Task: estimate the r²SCAN on HSE06 geometries result for the Li<sub>i</sub>–Ti<sub>Hf</sub> pair in monoclinic HfO<sub>2</sub> [P2<sub>1</sub>/c, monoclinic] (charge 0, spin 1/2, about C1 symmetry, nucleus: O with 1 Ti at 2.12 Å and 3 Hf at 2.13 to 2.22 Å, 2.12 Å from the atom with the most spin) (remark: in a test radical the isotropic part was over 25% off the all-electron value).
Answer: isotropic part of the ¹⁷O hyperfine tensor -0.07 MHz and anisotropic part b of the ¹⁷O hyperfine interaction (A∥ = a<sub>iso</sub> + 2b) -1.83 MHz

Task: estimate the DFT-HSE06 result for the Y<sub>Al</sub>–C<sub>O</sub> pair in α-Al<sub>2</sub>O<sub>3</sub> [R-3c, rhombohedral] (charge -1, spin 1/2, about C1 symmetry, nucleus: O with 3 Al at 1.81 to 1.95 Å and 1 Y at 2.12 Å, 4.2 Å from the atom with the most spin).
Answer: isotropic part of the ¹⁷O hyperfine tensor -9.95 MHz, anisotropic part b of the ¹⁷O hyperfine interaction (A∥ = a<sub>iso</sub> + 2b) -2.75 MHz, electric quadrupole interaction constant eQV_zz/h of O-17 3.13 MHz, quadrupole asymmetry parameter 0.71, Voronoi spin population of the atom 0.015 electrons and net s-electron spin within the atom's projector augmented-wave sphere 0.001 electrons